organosilicate glass (SiCOH) with CH3/Si = 1 (Si22C22O33H66 model), reaction Si-CH3 + CH3OH → Si-OCH3 + CH4 of one molecule with one Si-CH3 bond, one typical bond, r = 1.84 Å, θ(Si–C–X) = 110°/111°/113°, nearest neighbors of attacked Si: 3 O and 1 C, of leaving C: 3 H and 1 Si | rev-vdW-DF2 on r2SCAN+rVV10 geometries (remark: the same calculation in r2SCAN+rVV10 missed its lab check on reaction energies; the glass is a bond-switching model) | reaction energy E_rxn (w.r.t. the isolated molecule and bare glass, by-product outgassed, negative if downhill) -1.14 eV
the reaction SiCl* + H* → HCl* + Si* on Ni/Si-terminated NiSi(010) (axes b < a < c) | r2SCAN+rVV10//rev-vdW-DF2 (remark: not checked against measurements) | reaction energy relative to isolated adsorbed species, without coadsorbate interactions 1.74 eV
the reaction SiCH3* + H* → CH4* + Si* on Si/Ti-terminated Ti5Si3(0001) | optB88-vdW//rev-vdW-DF2 (remark: not checked against measurements; the program warned about an electronic state) | reaction energy relative to isolated adsorbed species, without coadsorbate interactions 1.25 eV
F-terminated bixbyite Y2O3(111) (3.1 F nm⁻²), ligand transfer F* + AlCl(CH3)2 → CH3* + AlFCl(CH3), which hands CH3 to a top Y atom (originally bonded to 3 O and 3 F), simulation cell with a 1.94 nm² cross-section parallel to the surface | RPBE//r2SCAN+rVV10 (remark: not checked against measurements; the ligand ends on another atom) | reaction energy at infinite separation of both reactants and products 1.03 eV
the reaction Zr(CH3CH(CH2)CH3)CpCl2* → Zr(CH3C(CH2)CH3)CpCl2* + H* on Al-terminated D023-ZrAl3(110) | rev-vdW-DF2 (remark: this method puts whole depositions too far uphill; a bond is so stretched that an adsorbate may be little more than its pieces) | reaction energy relative to isolated adsorbed species, without coadsorbate interactions 0.20 eV
Si0.5Ge0.5(100)-(2×1), with one F on each dimer atom, etch step H(g) → H (on the site's neighbour Si), with the surface's Si-Si parted (the first reaction of H• near the Ge-Si back bond of (*Ge)(*Si)(*SiF)GeF), near the site: one Si that starts bonded to Si at 2.34, Si at 2.37, Si at 2.37 and Ge at 2.40 Å, 1.22 nm² cell | r2SCAN+rVV10 (remark: not checked against measurements; one random arrangement of the alloy) | energy of the product state with respect to the non-interacting reactants -1.06 eV
a-Zn2SiO4, reaction Zn-O + HCl → Zn-Cl + H-O of one molecule with one Zn-O bond, one Zn–O bond (2.04 Å, chosen for a low saddle-point energy), Zn under attack 5-fold coordinated by O, leaving O shared by 1 Si and 2 Zn at 104° and 125° to the bond | rev-vdW-DF2 on r2SCAN+rVV10 geometries (remark: the same calculation in r2SCAN+rVV10 missed its lab check on reaction energies; a learned potential made the glass; other bonds change too; the search is unsure in glasses with a metal; the molecule falls apart with no barrier; includes a settling of the glass itself) | E(product) − E(empty glass) − E(free molecule) -1.34 eV
reaction HI* → H* + I* on Ru(0001) precovered with 1.9 (Cp) per nm², 1.59 nm² of surface per periodic cell | r2SCAN+rVV10//rev-vdW-DF2 (remark: not checked against measurements) | reaction energy relative to isolated adsorbed species, without coadsorbate interactions -2.50 eV
MoOBr4(a) → MoBr4(a) + O(a) on the Si-terminated (110) face of Mo5Si3 | RPBE//rev-vdW-DF2 (remark: this method puts whole depositions too far uphill) | reaction energy relative to isolated adsorbed species, without coadsorbate interactions -0.45 eV
elementary step SiH4* → SiH3* + H* on tetragonal WSi2(112) (Si termination) with CH3 pre-adsorbed at 4.8 per nm², 1.24 nm² of surface per periodic cell | r2SCAN+rVV10//rev-vdW-DF2 (remark: not checked against measurements) | reaction energy relative to isolated adsorbed species, without coadsorbate interactions -0.43 eV
Si(100)-(2×1), with one F on each dimer atom, etch step (*Si)2SiF2 + Br(g) → (*Si)SiBrF2 + *Si• (Br• breaking the Si-Si back bond; once the site has reacted with 1 F2), 1.18 nm² cell | rev-vdW-DF2//r2SCAN+rVV10 (remark: not checked against measurements; the path was followed in a higher electronic state; without the halogen atom's spin-orbit coupling) | reaction energy ΔEr from the isolated reactants to the product -1.39 eV
Al(CH3CH(CH2)CH3)Cl2* → Al(CH3CH(CH2)CH3)Cl* + Cl* on the Al/Ru-terminated RuAl(110) surface | rev-vdW-DF2 (remark: this method puts whole depositions too far uphill) | reaction energy relative to isolated adsorbed species, without coadsorbate interactions 0.12 eV
decomposition of surface-bound Rh acetylacetonate, Rh(acac)* → Rh(CH3C(O)CHC(CH2)O)* + H*, on Rh(100), acac: acetylacetonate | RPBE//rev-vdW-DF2 (remark: this method puts whole depositions too far uphill) | reaction energy relative to isolated adsorbed species, without coadsorbate interactions -0.24 eV
reaction Ir(C2H4)2(acac)* + O* → Ir(C2H4)2* + CH3C(O)2CHC(CH3)O* on Ir(100), acac: acetylacetonate | rev-vdW-DF2 (remark: this method puts whole depositions too far uphill; a bond is so stretched that an adsorbate may be little more than its pieces) | reaction energy relative to isolated adsorbed species, without coadsorbate interactions -0.84 eV
decomposition of surface-bound Al(C2H5)F to surface-bound AlF and C2H5 on aluminum-terminated NiAl(100) | optB88-vdW//rev-vdW-DF2 (remark: this method puts whole depositions too far uphill) | reaction energy relative to isolated adsorbed species, without coadsorbate interactions -0.39 eV
hydroxylated monoclinic HfO2(-111), with 2.3 terminal OH and 2.3 bridging OH per nm², reaction O-H* + O-ZrCl3* → (O)2ZrCl2* + HCl (later ligand exchange; following O-H* + ZrCl4 → O-ZrCl3* + HCl; the grafted Zr is bonded to two O and one OH of the surface), 1.31 nm² cell | r2SCAN+rVV10 (remark: not checked against measurements) | E(separated products) − E(initial state) 2.14 eV | reaction energy to the infinitely separated products, at the most favorable site found 2.05 eV | reaction energy to the bound products, pre-desorption 1.48 eV | E_des of the gas-phase product 0.67 eV